Calculated properties

1. tetragonal LaRh₂ZnSi (space group P4/nmm): r2SCAN meta-GGA bulk modulus K 136 GPa
2. LiZnBO3 (space group P-1): r2SCAN meta-GGA bulk modulus K 95 GPa
3. cubic Ta₃RuAl₂C (space group Fd3̄m): r2SCAN meta-GGA bulk modulus K 243 GPa
4. triclinic C₁₂H₁₂N₆O₄ (space group P1̄): r2SCAN+rVV10 bulk modulus K 14 GPa
5. monoclinic BaMoN₃ (space group C2/m): r2SCAN meta-GGA bulk modulus K 109 GPa
6. Ga2AlTe3 (space group C2/m): r2SCAN+rVV10 bulk modulus K 23 GPa
7. Hf3TiFe8 (space group R3m): r2SCAN meta-GGA bulk modulus K 152 GPa
8. monoclinic V₃Te₂Se₂ (space group C2/m): r2SCAN meta-GGA bulk modulus K 59 GPa
9. monoclinic RbHgF₅ (space group C2/m): r2SCAN meta-GGA bulk modulus K 21 GPa
10. Y4PdPt3 (space group Pm): r2SCAN meta-GGA bulk modulus K 105 GPa
11. orthorhombic SrAlB₃O₇ (space group Cmme): r2SCAN meta-GGA bulk modulus K 198 GPa
12. hexagonal CaPt₆Ga₄ (space group P6̄m2): r2SCAN meta-GGA bulk modulus K 171 GPa